Simulation summary

We ran r2SCAN on orthorhombic P2S6Ti (Fdd2) (remark: signs depend on the cell's orientation) and found that its second-order non-linear optical coefficient d33 is 47.5 pm/V, its second-order non-linear optical coefficient d32 is -41.5 pm/V and its second-order non-linear optical coefficient d31 is -6.68 pm/V. When tetragonal ordered Mg0.4Cd0.6Te0.2S0.8 (I-4m2) is calculated with r2SCAN (remark: signs depend on the cell's orientation), the second-order non-linear optical coefficient d31 is -9.75 pm/V. When CuMgInTe3 (Cm) is calculated with r2SCAN (remark: signs depend on the cell's orientation), the second-order non-linear optical coefficient d32 is 89.7 pm/V, the second-order non-linear optical coefficient d11 is 84.3 pm/V, the second-order non-linear optical coefficient d12 is -76.0 pm/V, the second-order non-linear optical coefficient d13 is -55.0 pm/V, the second-order non-linear optical coefficient d33 is -25.8 pm/V and the second-order non-linear optical coefficient d31 is 10.3 pm/V. When Sc2TiO5 (Cmc21) is calculated with r2SCAN (remark: signs depend on the cell's orientation), the second-order non-linear optical coefficient d33 is 2.42 pm/V, the second-order non-linear optical coefficient d31 is 1.20 pm/V and the second-order non-linear optical coefficient d32 is 0.13 pm/V. We ran r2SCAN on orthorhombic BiCa2MgSb (Cmc2_1) (remark: signs depend on the cell's orientation) and found that its second-order non-linear optical coefficient d32 is -22.3 pm/V, its second-order non-linear optical coefficient d31 is 19.1 pm/V and its second-order non-linear optical coefficient d33 is -8.19 pm/V. When rhombohedral Ga2MgO6Ti (R3) is calculated with r2SCAN (remark: signs depend on the cell's orientation), the second-order non-linear optical coefficient d11 is 6.14 pm/V, the second-order non-linear optical coefficient d33 is 1.48 pm/V, the second-order non-linear optical coefficient d22 is 0.72 pm/V and the second-order non-linear optical coefficient d31 is -0.26 pm/V. When triclinic Bi7O18Ta3 (P1) is calculated with r2SCAN (remark: signs depend on the cell's orientation), the second-order non-linear optical coefficient d32 is -1.42 pm/V, the second-order non-linear optical coefficient d12 is 1.10 pm/V, the second-order non-linear optical coefficient d13 is 0.90 pm/V, the second-order non-linear optical coefficient d11 is -0.88 pm/V, the second-order non-linear optical coefficient d31 is -0.59 pm/V and the second-order non-linear optical coefficient d33 is -0.58 pm/V. We ran r2SCAN on tetragonal Ca2Ga2H2O8Si (I-42m) (remark: signs depend on the cell's orientation) and found that its second-order non-linear optical coefficient d14 is -0.80 pm/V. When monoclinic BrLaMoO4 (Pc) is calculated with r2SCAN (remark: signs depend on the cell's orientation), the second-order non-linear optical coefficient d33 is 1.50 pm/V, the second-order non-linear optical coefficient d32 is -1.41 pm/V, the second-order non-linear optical coefficient d31 is -0.82 pm/V, the second-order non-linear optical coefficient d11 is 0.11 pm/V, the second-order non-linear optical coefficient d12 is 0.10 pm/V and the second-order non-linear optical coefficient d13 is 0.03 pm/V. We ran r2SCAN on tetragonal ordered Hf0.75Ti0.25O2 (I-42m) (remark: signs depend on the cell's orientation) and found that its second-order non-linear optical coefficient d14 is -1.43 pm/V. We ran r2SCAN on monoclinic ordered AgGaSe1.5S0.5 (C2) (remark: signs depend on the cell's orientation) and found that its second-order non-linear optical coefficient d16 is -27.6 pm/V, its second-order non-linear optical coefficient d14 is 22.7 pm/V, its second-order non-linear optical coefficient d23 is 21.9 pm/V and its second-order non-linear optical coefficient d22 is -5.53 pm/V. We ran r2SCAN on tetragonal InO6WY (P4_2nm) (remark: signs depend on the cell's orientation) and found that its second-order non-linear optical coefficient d31 is -3.34 pm/V and its second-order non-linear optical coefficient d33 is -1.55 pm/V. We ran r2SCAN on orthorhombic InSbSe3 (Cmc2_1) (remark: signs depend on the cell's orientation) and found that its second-order non-linear optical coefficient d33 is 90.7 pm/V, its second-order non-linear optical coefficient d31 is -87.9 pm/V and its second-order non-linear optical coefficient d32 is 10.0 pm/V. When orthorhombic O10Sn3Ti2 (Cmm2) is calculated with r2SCAN (remark: signs depend on the cell's orientation), the second-order non-linear optical coefficient d32 is 0.19 pm/V, the second-order non-linear optical coefficient d33 is -0.03 pm/V and the second-order non-linear optical coefficient d31 is -0.03 pm/V. We ran r2SCAN on Mg5Te4Se (P3m1) (remark: signs depend on the cell's orientation) and found that its second-order non-linear optical coefficient d33 is -7.11 pm/V, its second-order non-linear optical coefficient d31 is 4.00 pm/V and its second-order non-linear optical coefficient d22 is -0.32 pm/V. We ran r2SCAN on Zn2GaSbO6 (R3) (remark: signs depend on the cell's orientation) and found that its second-order non-linear optical coefficient d31 is 1.19 pm/V, its second-order non-linear optical coefficient d11 is 0.64 pm/V, its second-order non-linear optical coefficient d22 is 0.53 pm/V and its second-order non-linear optical coefficient d33 is -0.19 pm/V.